Ga4NP3 (space group P3m1), +2% [1-100] uniaxial strain by EV93 -> reflectivity R(λ = 589 nm) 28.04 %, RI at 589 nm 3.236, optical extinction coefficient at a wavelength of 589 nm 0.211, RI at 193 nm 1.785, optical extinction coefficient at a wavelength of 193 nm 2.794